Calculated properties

When UCu2 (Cmcm) is calculated with SevenNet-0 (machine-learned potential) (remark: without LO-TO splitting), the highest phonon wavenumber at q = 0 (without LO–TO splitting) is 291 1/cm.
We ran SevenNet-l3i5 (machine-learned potential) on Pt5Cu (P-62m) (remark: without LO-TO splitting) and found that its highest phonon wavenumber at q = 0 (without LO–TO splitting) is 159 1/cm.